Calculated properties

At the DD-r2SCAN level, a Ta–Mg defect pair (Ta(Hf)–Mg(Hf)) in monoclinic hafnium dioxide (ground-state configuration in each charge state) (remark: the pair may not be bound; the supercell may bias an open shell's anisotropy; not checked against measurements) shows a slope of the formation energy with tensile biaxial strain in the (001) plane (charge -3, Fermi level at the valence band top) of -89 meV/% and a slope of the formation energy with tensile strain under uniaxial stress along [100] (charge -3, Fermi level at the valence band top) of -160 meV/%.